First-principles data

Crystal, Case, Theory, O-Mo-O angle [degrees]
gaseous MoO2(NH2)2⁺, "doublet, cation of: diamidodioxomolybdenum", ωB97X-D3(BJ), 113